First-principles data

When triclinic C14H4Se12 (space group P-1) is calculated with HSE06+D3(BJ) (remark: doubtful: it includes the strain energy of another functional's geometry), the formation enthalpy is 0.50 eV per atom.

We ran OFR2 on hexagonal ZrAgAl (space group P-62m) and found that its formation enthalpy is -0.27 eV per atom.

When Cs2USe4 (space group I4/mmm) is calculated with GAM, the formation enthalpy is -1.03 eV per atom.

When tetragonal LaLiIn5 (space group P4/mmm) is calculated with SevenNet-0 (machine-learned potential), the formation enthalpy is -0.37 eV per atom.

We ran PET-MAD-S 1.6 (machine-learned potential) on SrSb4 (space group P21/c) and found that its formation enthalpy is -0.39 eV per atom.

We ran PBEsol on monoclinic Cd5HgS3Te3 (space group Cm) and found that its formation enthalpy is -0.41 eV per atom.

We ran r²SCAN+D3(BJ)-ATM on C7H4I2Se (space group P21/m) and found that its formation enthalpy is 0.17 eV per atom.

When cubic Tm3PbC (space group Pm-3m) is calculated with PET-OMat-S (machine-learned potential), the formation enthalpy is -0.59 eV per atom.

When rhombohedral Hg4SSe2Te (space group R3m) is calculated with vdW-DF-C09 (remark: doubtful: it includes the strain energy of another functional's geometry), the formation enthalpy is -0.20 eV per atom.

When rhombohedral VO (space group R-3m) (starting from the C2/m structure) is calculated with revTPSS, the formation enthalpy is -1.70 eV per atom. In experiments on VO (Fm-3m), the formation enthalpy is -100 kcal/mol, or -2.17 eV/atom (298 K).

We ran LDA on Sn3GeSe4 (space group R3m) and found that its formation enthalpy is -0.33 eV per atom.

When trigonal BaGeV2O8 (space group P-3m1) is calculated with PBEsol, the formation enthalpy is -2.46 eV per atom.